When an ordered monolayer of the amine C8H19N (R-NH2 → RNH2*, R = octyl) on bare rutile SnO2(110) (4.66 molecules per nm², 2 per cell) is calculated with rev-vdW-DF2 (remark: sensitive to the slab's thickness; not every molecule is bonded to the surface), the N_gauche in the tails is 0 per cell, the average number of bonds formed with the substrate is 0.5 per molecule and the length of the bond between the molecule's nitrogen atom and the surface tin atom is 2.25 angstrom. We ran rev-vdW-DF2 on an ordered monolayer of the phosphonic acid C12H27O3P (R-PO(OH)2 → RPO3H* + ½ H2, R = dodecyl) on clean Pd(111) (areal density 5.09 nm⁻², 1-molecule supercell) (remark: r2SCAN+rVV10's magnetism here may be an artefact) and found that its N_gauche in the tails is 0 per cell, its average number of bonds formed with the substrate is 2 per molecule and its mean O_ads–Pd_surf bond length is 2.13 angstrom. We ran rev-vdW-DF2 on an ordered monolayer of the alkyne C14H26 (R-C≡CH → RCC* + ½ H2, R = dodecyl) on bare Pt(111) (5 molecules per nm², 1 per cell) and found that its N_gauche in the tails is 0 per cell, its average number of bonds formed with the substrate is 5 per molecule and its mean C_ads–Pt_surf bond length is 2.07 angstrom. When an ordered monolayer of the phosphonic acid C10H6F17O3P (R-PO(OH)2 → RPO3H* + ½ H2, R = 1H,1H,2H,2H-perfluorodecyl) on bare θ-TaN(0001), ending in Ta (3.36 molecules per nm², 1 per cell) is calculated with rev-vdW-DF2 (remark: a packing that reacted further is lower, so the layer may not last), the N_gauche in the tails is 1 per cell, the average number of bonds formed with the substrate is 3 per molecule and the mean O_ads–Ta_surf bond length is 2.24 angstrom. We ran rev-vdW-DF2 on an ordered monolayer of the thiol C10H5F17S (R-SH → RS* + ½ H2, R = 1H,1H,2H,2H-perfluorodecyl) on bare Ni(111) (2.75 molecules per nm², 1 per cell) and found that its N_gauche in the tails is 0 per cell, its average number of bonds formed with the substrate is 3 per molecule and its mean S_ads–Ni_surf bond length is 2.25 angstrom. When an ordered monolayer of the silanetriol C8H20O3Si (O-H* + R-Si(OH)3 → O-Si(OH)2R* + H2O, R = octyl) on hydroxylated m-HfO2(-111) with 2.3 μ1-OH and 2.3 bridging OH per nm² (areal density 2.29 nm⁻², 1-molecule supercell) is calculated with rev-vdW-DF2 (remark: the silanes aren't cross-linked; protons moved, so the layer isn't quite the equation's product; includes a rearrangement of the surface), the N_gauche in the tails is 0 per cell, the average number of bonds formed with the substrate is 2 per molecule, the length of the bond between the molecule's silicon atom and the surface oxygen atom is 1.64 angstrom and the length of the bond between the molecule's oxygen atom and the surface hafnium atom is 2.16 angstrom. When an ordered monolayer of the phosphonic acid C10H6F17O3P (R-PO(OH)2 → RPO3H* + H*, R = 1H,1H,2H,2H-perfluorodecyl, H* on a surface anion) on uncoated MgO(100) substrate (areal density 2.84 nm⁻², 1-molecule supercell) is calculated with rev-vdW-DF2, the N_gauche in the tails is 0 per cell, the average number of bonds formed with the substrate is 2 per molecule and the mean O_ads–Mg_surf bond length is 2.05 angstrom. We ran rev-vdW-DF2 on an ordered monolayer of the carboxylic acid C11H5F17O2 (R-COOH → RCOO* + ½ H2, R = 1H,1H,2H,2H-perfluorodecyl) on bare WC(0001), ending in W (areal density 2.28 nm⁻², 1-molecule supercell) (remark: a carboxylate has bent over, and binds through its carbon too) and found that its N_gauche in the tails is 0 per cell, its average number of bonds formed with the substrate is 5 per molecule, its mean O_ads–W_surf bond length is 2.02 angstrom and its mean C_ads–W_surf bond length is 2.52 angstrom. We ran rev-vdW-DF2 on an ordered monolayer of the alcohol C10H5F17O (R-OH → RO* + ½ H2, R = 1H,1H,2H,2H-perfluorodecyl) on clean Ag(111) (areal density 3.47 nm⁻², 1-molecule supercell) and found that its N_gauche in the tails is 0 per cell, its average number of bonds formed with the substrate is 3 per molecule and its mean O_ads–Ag_surf bond length is 2.29 angstrom. We ran rev-vdW-DF2 on an ordered monolayer of the thiol C11H25NS (R-SH → RS* + ½ H2, R = 11-aminoundecyl) on uncoated TiN(100) substrate (areal density 4.48 nm⁻², 2-molecule supercell) and found that its N_gauche in the tails is 0 per cell, its average number of bonds formed with the substrate is 1.5 per molecule and its mean S_ads–Ti_surf bond length is 2.55 angstrom. We ran rev-vdW-DF2 on an ordered monolayer of the phosphonic acid C4H11O3P (R-PO(OH)2 → RPO3* + H2, R = butyl) on clean Ta(110) (areal density 3.72 nm⁻², 2-molecule supercell) and found that its N_gauche in the tails is 0 per cell, its average number of bonds formed with the substrate is 5 per molecule and its mean O_ads–Ta_surf bond length is 2.25 angstrom. We ran rev-vdW-DF2 on an ordered monolayer of the phosphonic acid C12H27O3P (R-PO(OH)2 → RPO3H* + H*, R = dodecyl, H* on a surface anion) on bare tetragonal SrTiO3(001), SrO-ended (areal density 2.2 nm⁻², 2-molecule supercell) (remark: protons moved, so the layer isn't quite the equation's product; includes a rearrangement of the surface) and found that its N_gauche in the tails is 0 per cell, its average number of bonds formed with the substrate is 5.5 per molecule and its mean O_ads–Sr_surf bond length is 2.66 angstrom. We ran rev-vdW-DF2 on an ordered monolayer of the sulfonic acid C10H5F17O3S (R-SO3H → RSO3* + ½ H2, R = 1H,1H,2H,2H-perfluorodecyl) on clean Au(111) (areal density 3.43 nm⁻², 1-molecule supercell) (remark: without the herringbone reconstruction) and found that its N_gauche in the tails is 0 per cell, its average number of bonds formed with the substrate is 2 per molecule and its mean O_ads–Au_surf bond length is 2.30 angstrom. When an ordered monolayer of the alkyne C20H38 (R-C≡CH → RCC* + ½ H2, R = octadecyl) on uncoated RuAl(110) substrate (areal density 3.19 nm⁻², 2-molecule supercell) is calculated with rev-vdW-DF2 (remark: r2SCAN+rVV10's magnetism here may be an artefact), the N_gauche in the tails is 0 per cell, the average number of bonds formed with the substrate is 4 per molecule, the mean C_ads–Ru_surf bond length is 2.04 angstrom and the mean C_ads–Al_surf bond length is 2.28 angstrom. When an ordered monolayer of the carboxylic acid C12H24O2 (R-COOH → RCOO* + ½ H2, R = undecyl) on clean Ir(111) (areal density 3.93 nm⁻², 1-molecule supercell) is calculated with rev-vdW-DF2, the N_gauche in the tails is 0 per cell, the average number of bonds formed with the substrate is 2 per molecule and the mean O_ads–Ir_surf bond length is 2.12 angstrom. We ran rev-vdW-DF2 on an ordered monolayer of the thiol C8H18S (R-SH → RS* + ½ H2, R = octyl) on uncoated TiC(100) substrate (areal density 4.29 nm⁻², 2-molecule supercell) and found that its N_gauche in the tails is 0 per cell, its average number of bonds formed with the substrate is 2.5 per molecule, its length of the bond between the molecule's sulfur atom and the surface carbon atom is 1.81 angstrom and its mean S_ads–Ti_surf bond length is 2.59 angstrom. When an ordered monolayer of the sulfonic acid C8H18O3S (R-SO3H → RSO3* + H*, R = octyl, H* on a surface anion) on uncoated AlN(10-10) substrate (areal density 2.59 nm⁻², 2-molecule supercell) is calculated with rev-vdW-DF2, the N_gauche in the tails is 0 per cell, the average number of bonds formed with the substrate is 2 per molecule and the mean O_ads–Al_surf bond length is 1.87 angstrom. When an ordered monolayer of the amine C10H6F17N (R-NH2 → RNH2*, R = 1H,1H,2H,2H-perfluorodecyl) on clean Al(111) (areal density 2.9 nm⁻², 1-molecule supercell) is calculated with rev-vdW-DF2, the N_gauche in the tails is 0 per cell, the average number of bonds formed with the substrate is 1 per molecule and the length of the bond between the molecule's nitrogen atom and the surface aluminum atom is 2.16 angstrom. When an ordered monolayer of the phosphonic acid C18H39O3P (R-PO(OH)2 → RPO3H* + ½ H2, R = octadecyl) on clean Ru(0001) (areal density 4.54 nm⁻², 2-molecule supercell) is calculated with rev-vdW-DF2, the N_gauche in the tails is 0 per cell, the average number of bonds formed with the substrate is 3 per molecule and the mean O_ads–Ru_surf bond length is 2.24 angstrom. We ran rev-vdW-DF2 on an ordered monolayer of the carboxylic acid C9H18O2 (R-COOH → RCOO* + ½ H2, R = octyl) on clean Re(0001) (areal density 5.08 nm⁻², 1-molecule supercell) and found that its N_gauche in the tails is 0 per cell, its average number of bonds formed with the substrate is 2 per molecule and its mean O_ads–Re_surf bond length is 2.13 angstrom. We ran rev-vdW-DF2 on an ordered monolayer of the sulfonic acid C4H10O3S (R-SO3H → RSO3* + H*, R = butyl, H* on a surface anion) on bare monoclinic ZrO2(-111) substrate (areal density 4.51 nm⁻², 2-molecule supercell) and found that its N_gauche in the tails is 0 per cell, its average number of bonds formed with the substrate is 1.5 per molecule and its mean O_ads–Zr_surf bond length is 2.20 angstrom.